{"formula": "Li7N2At", "sg": "R3m", "xc": "r2SCAN", "shortest Li–N bond length [Å]": 1.97, "Li–Li nearest-neighbor distance [Å]": 2.06, "shortest Li–At bond length [Å]": 2.86}